DFT results

gas-phase dissociative electron attachment e⁻ + GeH(NMe2)2 → Ge(NMe2)2⁻ + H by r2SCAN-D4//ωB97X-D3(BJ) (remark: not checked against measurements) → thermochemical threshold energy at 0 K 1.26 eV
low-cristobalite SiO₂ (101) facet terminated by single silanols at 4.9/nm², C atom (in C12H29HfN3; bonded to 2 H, N and C; one of 5 alike) of the adsorbed product of the step O-Hf(NEt2)3* + H → O-Hf(NEt2)2(NEtCHMe)* + H2 (earlier: Hf(NEt2)4 binds at O-H and loses NEt2 as HNEt2), adsorbate coverage of 0.61 per nm² by r2SCAN ΔSCF on r2SCAN+rVV10 geometries (remark: its lab check passed, but had no case like this; the product may have lower forms) → core-level C 1s binding energy (from the vacuum level of the adsorbate-free surface, calibrated to one measured line) 290.72 eV
H-covered Si(110) surface, band of the Si-H stretch of SiH bonded to three Si (2 modes per cell) at the reacting site before the step H* + H* → H2(g) (at two bonded surface atoms (Si-H and Si-H)), lateral cell size 1.3 nm² by DFT-PBEsol (remark: not checked against measurements) → infrared intensity (per cell, field normal to the surface) 16 km/mol
TiO₂ (anatase, (101) surface, no adsorbates), ordered monolayer of the alcohol C4H10O (R-OH → RO* + H*, R = butyl, H* on a surface anion), 2-molecule cell, 5.17 molecules/nm² by r2SCAN+rVV10 on rev-vdW-DF2 geometries (remark: not checked against measurements; protons moved, so the layer isn't quite the equation's product) → reaction energy per molecule (from the uncoated surface and the gas, negative if favourable) -1.29 eV
Si₂Ti in Fddd, #70, (113) slab, outer planes as cut: Ti/Si/Si/Si at depths of 0.0/0.2/0.8/1.0 Å, axes: 4.8 × 8.3 × 8.5 Å by optB88-vdW//rev-vdW-DF2 (remark: not checked against measurements) → work function 3.9 eV; vs experiment: Si2Ti (Fddd): work function 3.95 eV
CCCCC* → CCCC* + C* reaction on aluminum-terminated θ-CuAl₂(001) by r2SCAN+rVV10//rev-vdW-DF2 (remark: the same calculation in rev-vdW-DF2 missed its lab check; the surface itself rearranges) → activation barrier from the adsorbed reactant 2.10 eV
reaction Rh(acac)* → Rh* + acac* on Si-terminated MnP-type RhSi(011) (axes b < a < c), acac: acetylacetonate by rev-vdW-DF2 (remark: this method puts whole depositions too far uphill) → reaction energy (each species adsorbed separately) 0.78 eV
gas-phase dissociative ionization e⁻ + GeMe3(vinyl) → GeMe2(vinyl)⁺ + CH3 + 2 e⁻ by PBE0-D3(BJ)//ωB97X-D3(BJ) (remark: not checked against measurements) → thermochemical threshold energy at 0 K 9.48 eV
reaction [RuO(OH)₄](aq) ⇌ [RuO₃(OH)(H₂O)]⁻(aq) + H⁺(aq) by PBE0-D3(BJ)/SMD//B3LYP-D4 with 12 explicit outer waters (remark: the same calculation in ωB97M-V/SMD missed its lab check; the method's mean absolute error on like measurements is 2.2 log units; a structure keeps a stray imaginary mode) → pKa at 25 °C 1.2
gas-phase reaction of RhCl(CO) with NH₃ giving the oxidative-addition product RhH(NH₂)Cl(CO) by PW6B95-D3(BJ)//ωB97X-D3(BJ) (remark: the same calculation in ωB97M-V missed its lab check on activation energies) → activation enthalpy at 298 K (from separated reactants, triplet path) 117.0 kJ/mol
cluster of 3 Co atoms on Co(0001), most stable cluster geometry obtained, surface reaction not included by r2SCAN+rVV10 (remark: this method missed its lab check; the reference is hcp Co, though this method puts fcc lower) → energy per atom relative to the bulk metal 0.73 eV
an isolated pair of neutral Ne and Pb atoms, lowest electronic state found, spin-unrestricted by scalar-relativistic r2SCAN → expectation value of S² (0.25 Å apart) 2.01, expectation value of S² (0.3 Å apart) 0.00, expectation value of S² (0.35 Å apart) 2.01, expectation value of S² (0.4 Å apart) 2.01, expectation value of S² (0.45 Å apart) 2.01, expectation value of S² (0.5 Å apart) 2.01
heterostructure of monolayer WS₂ on polar monolayer CuBiP₂S₆, cells: 2×2 on 1×1, polar layer: strained to match, dipole toward WS₂, Cu side at the interface by HSE06 on r2SCAN+rVV10 geometries (remark: not checked against measurements) → valence band maximum relative to the vacuum above (at Γ in the supercell's folded zone) -6.066 eV, share of the valence band maximum on layer 1 from the bottom 9 %, share of the valence band maximum on layer 2 from the bottom 91 %, conduction band minimum relative to the vacuum above (at K in the supercell's folded zone) -3.798 eV, share of the conduction band minimum on layer 1 from the bottom 0.00 %, share of the conduction band minimum on layer 2 from the bottom 100 %
hydroxylated bixbyite In2O3(111), with 3.4 bridging OH per nm², lateral cell area of 1.78 nm² by r2SCAN+rVV10 → highest occupied level of the slab's upper half (relative to vacuum) -5.77 eV, lowest unoccupied level of the slab's upper half (relative to vacuum) -4.00 eV
reaction Ir(C2H4)* → Ir* + C2H4* on Ir(111) precovered with 3.9 CO per nm², simulation cell of 1.03 nm² in the surface plane by optB88-vdW//rev-vdW-DF2 (remark: the same calculation in rev-vdW-DF2 missed its lab check on clean surfaces' barriers; DFT didn't follow the whole path) → activation barrier from the adsorbed reactant 1.36 eV, reverse activation barrier from the separately adsorbed products 0.28 eV
O at a subsurface interstitial site of the Al/Co-terminated CoAl(110) surface, areal oxygen concentration 1.5 nm⁻², lowest-energy configuration with the atom 2.15–4.3 Å below the surface by r2SCAN+rVV10 on rescaled rev-vdW-DF2 geometries (remark: the same calculation in rev-vdW-DF2 missed its lab check on pure metals; the slab may have a lower magnetic state) → absorption energy (O taken from gaseous H2O minus H2, negative if exothermic) 2.22 eV, energy relative to O on the surface 3.12 eV